Calculated properties

| crystal | method | remark | hopping diffusion barrier in the easiest direction [eV] |
|---|---|---|---|
| single Mo adatom on a 1-ML pseudomorphic Cu overlayer on Ru(0001) | RPBE | not checked against measurements; the adatom is metastable, as it's lower once it enters or rearranges the surface; it may sink or react before it hops; it's partly embedded in the top layer; the added element's arrangement is assumed | 0.762 |
| a single Ti adatom on Cu(111) under 1.5% of biaxial tension | r2SCAN+rVV10 | not checked against measurements | 0.013 |
| a single Ti adatom on Mo(100) | RPBE | the same calculation in r2SCAN+rVV10 missed its lab check on barriers | 0.800 |